Simulation summary

When SnSi5 (P3m1) (+1.5% biaxial strain in the (0001) plane) is calculated with MACE-MPA-0 (machine-learned potential), the E(ε) − E(0) is 4.736 meV/atom and the average in-plane stress (tensile positive) is 2.187 GPa. We ran r2SCAN on LaCu4In (F-43m) (-1% biaxial strain in the (001) plane) and found that its E(ε) − E(0) is 1.410 meV/atom and its average in-plane stress (tensile positive) is -1.380 GPa. We ran LDA on As4S3O (P1) (+3% biaxial strain in (001), no Poisson relaxation) and found that its E(ε) − E(0) is 11.42 meV/atom and its average in-plane stress (tensile positive) is 2.847 GPa. When Li3Sc3Ag3Al2Ga (Imm2) (+0.5% biaxial strain in the (001) plane) is calculated with PBEsol, the E(ε) − E(0) is 0.288 meV/atom and the average in-plane stress (tensile positive) is 0.556 GPa.